Calculated properties

rhombohedral RhCo (space group #166), at 8 GPa / DFT-PBEsol / electronic density of states near the Fermi level (within about 0.2 eV) 1.531 states/eV per atom / avg. Fermi velocity v$_{F}$ 3.627 10⁵ m/s / spin polarization near the Fermi level -8.74 % / highest spin magnetic moment among all atomic sites 1.632 Bohr magnetons
orthorhombic RhCuAl (space group #69) / SCAN (remark: doubtful) / electronic density of states near the Fermi level (within about 0.2 eV) 0.540 states/eV per atom
BaAl4 (space group I4/mmm), +4.5% biaxial strain in the (001) plane / DFT (LDA) / electronic density of states near the Fermi level (within about 0.2 eV) 0.348 states/eV per atom / strain energy per atom 22.55 meV/atom / half-trace of the in-plane stress tensor (compression negative) 3.168 GPa
tetragonal Cr$_{2}$Fe$_{2}$C (space group #123), -2% uniaxial strain parallel to [001] / rev-vdW-DF2 (remark: doubtful: the average over energy may be far from the value at the Fermi level itself, and can even change the other way) / electronic density of states near the Fermi level (within about 0.2 eV) 0.926 states/eV per atom
tetragonal ruthenium dioxide (space group #136) / LAK / electronic density of states near the Fermi level (within about 0.2 eV) 0.458 states/eV per atom
trigonal CaAl$_{2}$Ge$_{2}$ (space group #164) / PBE+D2 / electronic density of states near the Fermi level (within about 0.2 eV) 0.116 states/eV per atom
tetragonal In$_{2}$NSb (space group #115) / DFT-r2SCAN (remark: doubtful) / electronic density of states near the Fermi level (within about 0.2 eV) 0.394 states/eV per atom
tetragonal Ba$_{2}$BiNbO$_{6}$ (space group #123) / MS2 / electronic density of states near the Fermi level (within about 0.2 eV) 0.120 states/eV per atom
rock-salt NbC (space group Fm-3m) / DFT-PBEsol / electronic density of states near the Fermi level (within about 0.2 eV) 0.360 states/eV per atom / avg. Fermi velocity v$_{F}$ 8.200 10⁵ m/s
layered perovskite Sr2MoO4 (space group I4/mmm), on the lattice of Sr2SnO4 / DFT-PBEsol / electronic density of states near the Fermi level (within about 0.2 eV) 0.364 states/eV per atom / spin polarization near the Fermi level 25.92 % / highest spin magnetic moment among all atomic sites 0.945 Bohr magnetons
cubic nickel (space group #229) / DFT (LDA) / electronic density of states near the Fermi level (within about 0.2 eV) 1.875 states/eV per atom / avg. Fermi velocity v$_{F}$ 2.377 10⁵ m/s / spin polarization near the Fermi level -69.15 % / highest spin magnetic moment among all atomic sites 0.586 Bohr magnetons [lab value: Ni (fcc, Fm-3m): ordered moment = 0.6 μB (for Ni, 0 K, neutron diffraction)]
trigonal PbGe$_{5}$ (space group #156) / r²SCAN+SOC / electronic density of states near the Fermi level (within about 0.2 eV) 0.118 states/eV per atom
rhombohedral CuZn (space group #166) / PBE+D3 / electronic density of states near the Fermi level (within about 0.2 eV) 0.271 states/eV per atom / avg. Fermi velocity v$_{F}$ 11.62 10⁵ m/s
orthorhombic IrCo$_{3}$ (space group #65), +3% (001) biaxial strain, out-of-plane dimension fixed / DFT-PBEsol / electronic density of states near the Fermi level (within about 0.2 eV) 1.332 states/eV per atom / avg. Fermi velocity v$_{F}$ 2.922 10⁵ m/s / spin polarization near the Fermi level -49.54 % / highest spin magnetic moment among all atomic sites 1.914 Bohr magnetons / strain energy per atom 33.11 meV/atom / half-trace of the in-plane stress tensor (compression negative) 14.76 GPa
trigonal Ni$_{2}$In$_{3}$ (space group #164) / DFT-PBEsol / electronic density of states near the Fermi level (within about 0.2 eV) 0.333 states/eV per atom
Mn2STe (space group R3m), +2.25% shear strain between [0001] and [11-20] / DFT-PBE / electronic density of states near the Fermi level (within about 0.2 eV) 0.533 states/eV per atom / avg. Fermi velocity v$_{F}$ 1.782 10⁵ m/s / spin polarization near the Fermi level -48.68 % / highest spin magnetic moment among all atomic sites 4.346 Bohr magnetons / strain energy per atom 0.398 meV/atom / shear stress τ 0.248 GPa
tetragonal Fe$_{2}$CoNi (space group #123) / DFT (LDA) / electronic density of states near the Fermi level (within about 0.2 eV) 1.235 states/eV per atom / spin polarization near the Fermi level -69.41 % / highest spin magnetic moment among all atomic sites 2.511 Bohr magnetons
TiNiAl2 (space group I4/mmm) / DFT (LDA) / electronic density of states near the Fermi level (within about 0.2 eV) 1.099 states/eV per atom / avg. Fermi velocity v$_{F}$ 2.102 10⁵ m/s / highest spin magnetic moment among all atomic sites 0.000 Bohr magnetons
HfSnSe$_{2}$Te$_{2}$, nanosheet / DFT-r2SCAN / electronic density of states near the Fermi level (within about 0.2 eV) 0.227 states/eV per atom
cubic PbMoO$_{3}$, at 2 GPa / rev-vdW-DF2 / electronic density of states near the Fermi level (within about 0.2 eV) 0.422 states/eV per atom
trigonal Sn$_{2}$HgSeTe$_{2}$ (space group #164), -1% equibiaxial strain in (0001) / revPBE / electronic density of states near the Fermi level (within about 0.2 eV) 0.404 states/eV per atom
tetragonal K$_{2}$TaNbS$_{6}$ (space group #123) / r²SCAN+rVV10 (remark: doubtful) / electronic density of states near the Fermi level (within about 0.2 eV) 0.286 states/eV per atom
trigonal SnPt$_{2}$Se$_{6}$ (space group #164), +3% axial strain along [0001] at fixed cross-section / DFT-r2SCAN / electronic density of states near the Fermi level (within about 0.2 eV) 0.119 states/eV per atom
Cr2BiBr2I (space group Pmm2) / rev-vdW-DF2 / electronic density of states near the Fermi level (within about 0.2 eV) 0.468 states/eV per atom / spin polarization near the Fermi level 83.20 % / highest spin magnetic moment among all atomic sites 3.393 Bohr magnetons